[LAK on r²SCAN geometries] non-crystalline InGaZnO₄ formed by cooling at 270 kelvin per picosecond, H atom (of a hydroxyl; nearest O at 1.006 and 1.55 Å; its O has Zn at 1.99 Å (which has 4 O), In at 2.17 Å (6 O), In at 2.45 Å (6 O)) at interstitial H (charge -1; as a hydroxyl; nearest metals Ga at 2.5 Å, Zn at 2.6 Å, Zn at 2.7 Å, In at 2.7 Å and Zn at 2.8 Å) (remark: such values missed their lab check, which had only other elements; a learned potential made the glass; it may ionize in a larger cell; metals trap two of the electrons, and in HSE06 such forms are almost never as stable as charge +1; includes a lasting rearrangement of the glass): quadrupole coupling C_Q of ²H = 0.173 MHz, field-gradient asymmetry η = 0.03